DFT results

1. α-cristobalite-like CO₂ (100) surface, 10.2 Å thin film: r2SCAN meta-GGA electron affinity 3.9 eV
2. ordered Si₀.₅Ge₀.₅C (100) surface in P4̄m2, 11.0 Å thick hydrogen-passivated film: SCAN electron affinity 2.6 eV
3. Na₃Cl₂I (101̄0) surface in P3̄m1, 11.0 Å thin film: HSE06 hybrid DFT electron affinity 2.3 eV
4. karrooite (MgTi2O5) in Cmcm, (001) surface, 5.1 Å film: r2SCAN+rVV10 electron affinity 3.2 eV
5. InGa₂PAs₂ (100) surface in Imm2, 6.1 Å thin film: DFT (PBEsol) electron affinity 4.8 eV
6. ZrO2 in P42/nmc, (100) surface, 10.8 Å film: DFT (PBEsol) electron affinity 2.4 eV [experimental value: ZrO2 (phase not stated): electron affinity = 2.4 eV]
7. P, two-dimensional crystal: DFT-LDA electron affinity 4.6 eV
8. diamond cubic Si (001) surface in Fd3̄m, 16.3 Å thick hydrogen-passivated film: DFT-LDA electron affinity 4.2 eV